First-principles data

formula, space group, case, functional, surface energy per unit area [J/m2]
Ni4Ir, I4/m, (101) surface, r2SCAN, 2.50